Calculated properties

## the reaction CO2* → CO* + O* on Rh(100)
rev-vdW-DF2 results
remark: not checked against measurements
reaction energy with each species adsorbed separately: -0.68 eV

## vitreous Y2O3, reaction Y-O + HBr → Y-Br + H-O of one molecule with one Y-O bond, at a 2.21 Å Y–O bond taken as representative, attacked Y coordinated to 6 O, leaving O to 4 Y at angles of 100°, 104° and 123° to the bond, before the molecule approaches
r²SCAN+rVV10 results
remark: a learned potential made the glass
partial charge of the attacked yttrium from Bader analysis: 2.21 e
partial charge (Bader) on the leaving O: -1.45 e

## initially bare GaAs(110), after adsorbing 13.3 H per nm², 1.35 nm² cell
RPBE//r²SCAN+rVV10 results
remark: a rebuilt layer, which a real surface needn't reach; r2SCAN+rVV10 missed its lab check on level shifts
shift of the vacuum level from the unmodified surface, relative to the potential deep in the slab: -0.44 eV

## the reaction AlCpI* → AlI* + (Cp)* on Al-terminated NiAl(100)
rev-vdW-DF2 results
remark: this method puts whole depositions too far uphill; an adsorbate's ring lies on the surface, and has nearly left its metal
reaction energy with each species adsorbed separately: -0.72 eV

## orthorhombic ZrSi2 (space group No. 63), rhodium impurity atoms dissolved, element-rich limits at μi = μi(pure element) or where a vacancy formation energy reaches zero, other compounds neglected
r2SCAN results
remark: this method missed its lab check
equilibrium activation energy for diffusion by the Si vacancy mechanism, relative to its most stable site (Zr-rich limit): 1.89 eV
activation energy for Si-vacancy-mediated diffusion at equilibrium under Si-rich conditions, referenced to the most stable site: 3.48 eV

## interstitial Ir atom in phosphosilicate glass with P/Si ratio 1/8, ground-state site in each structural model, averaged over models
HSE06 on r²SCAN geometries results
remark: not checked against measurements; the glass is a bond-switching model
ε(3+/2+) − Ev: 0.12 eV
ε(2+/1+) − Ev: 2.25 eV
ε(1+/0) − Ev: 2.84 eV
ε(0/1-) − Ev: 5.06 eV

## nitrogen on the oxygen site with added hydrogen near the interface of a-SiO2 on a-InGaZnO4, 1.1 Å from interface 2 on the amorphous InGaZnO4 side
HSE06 results
remark: one site in one model; the passivant doesn't stay bonded at the defect; includes a wider rearrangement of the stack; an unsure charge correction; this method missed its lab check
defect level (+6/0) above EV of a-InGaZnO4: 1.46 eV

## bond-breaking step RuOF4* → RuF4* + O* on oxygen-precovered ruthenium (0001), 9.8 O nm⁻², lateral cell area: 1.02 nm²
harmonic transition-state theory on RPBE//rev-vdW-DF2 results
remark: the layer rearranges into a higher form than its reference, and a lower one may exist; may be too fast, as any rise to the separated fragments isn't counted
log₁₀ of the forward rate constant kf (s⁻¹) at 200 °C: 6.4
log₁₀ of the forward rate constant kf (s⁻¹) at 300 °C: 7.5
log₁₀ of the forward rate constant kf (s⁻¹) at 400 °C: 8.2

## monoclinic ZrO2 (space group No. 14), Ru_Zr, charge +2, spin 1, about C1 symmetry, nucleus: O with 1 Ru at 2.11 Å, 3 Zr at 2.22 to 2.32 Å and 2 O at 2.38 to 2.40 Å, 2.11 Å from the atom with the most spin
PBEsol on HSE06 geometries results
remark: the ground state is unsure
¹⁷O A_iso: 0.15 MHz
¹⁷O anisotropic HFCC A_aniso (A∥ = A_iso + 2A_aniso): 2.56 MHz
eQV_zz/h at the ¹⁷O nucleus: -6.09 MHz
∫(ρ↑ − ρ↓) dV over the atom's Voronoi cell: -0.003 electrons

## a Ge dangling bond (backed by two Si and one Ge) near the interface of SiO2 on relaxed Si0.75Ge0.25(001), 1.4 Å into the Si0.75Ge0.25 from interface 1, total charge +1, reaction: Ge-H + H in a bond of the channel → bare Ge + H2
r2SCAN results
remark: one path at one site in one model; the reactants have a lower arrangement; the same calculation in HSE06 missed its lab check
EIS relative to isolated DB⁰ + H2(g) + h⁺ at the Si0.75Ge0.25 VBM: 0.35 eV

## amorphous In-Ga-O with In:Ga = 1:1, O atom (neighbours In at 2.04 Å (which has 5 O), In at 2.10 Å (6 O), In at 2.11 Å (6 O)), defect-free, melt-quenched sample 5, broadened by 1 eV, energy scale aligned to the experimental peak of ZnO
r²SCAN with half a core hole results
remark: not checked against measurements; a learned potential made the glass
O K-edge σ_abs at peak 1 of 2: 0.79 Mb
O K-edge XAS peak cross-section (peak 2 of 2): 1.38 Mb

## As in place of one Ti atom 1.0 Å below the Si-terminated C49-TiSi2(021) surface, axes a < c < b, As relaxes off the site
rev-vdW-DF2 results
remark: this method missed its lab check on pure metals; the real surface would probably be partly covered by its own adatoms
substitution energy E_sub with AsH3 gas minus 3/2 H2 as the As reservoir and solid Ti as the Ti reservoir: 1.69 eV